Calculated properties

PBEsol ΔSCF on r²SCAN geometries predicts that the H-B pair (Hᵢ–B_In) in indium(III) phosphide (charge +1, atom: P with 1 B at 1.96 Å and 3 In at 2.64 to 2.66 Å, 2.0 Å from the defect) (remark: such values missed their lab check, which had only other elements; one k-point can split like atoms by about 0.3 eV) has a core-level P 2p binding-energy shift (relative to the perfect crystal) of 0.66 eV.
optB86b-vdW on r²SCAN geometries gives an interstitial Pt atom in vanadium aluminum carbide in P6₃/mmc, hexagonal (remark: not checked against measurements) a solution energy (against bulk Pt) of 1.64 eV.